[r2SCAN] Ir3RuO8 (R-3): energy of mixing from RuO2 and IrO2 in the Pa-3 structure = -5.126 meV/atom